First-principles data

Ru (0001), bare, bis(ethylcyclopentadienyl)ruthenium adsorbed on a full inhibitor layer of butylphosphonic acid (bound by BuPO3H2 → PC4H10O3* + ½ H2; 5.7 per nm²), in-plane cell area 1.57 nm² / transition-state theory on r2SCAN+rVV10 (remark: not checked against measurements; the reference layer relaxed to a lower form; with estimated vibrations) / molecular desorption activation energy from the local Arrhenius slope at 250 °C: 0.67 eV / log10 of the pre-exponential factor for molecular desorption in s⁻¹ at 250 °C: 18.2 / 150 °C rate constant for desorption as the intact molecule, as log10(k/s⁻¹): 10.3 / 250 °C rate constant for desorption as the intact molecule, as log10(k/s⁻¹): 11.8 / 350 °C rate constant for desorption as the intact molecule, as log10(k/s⁻¹): 12.8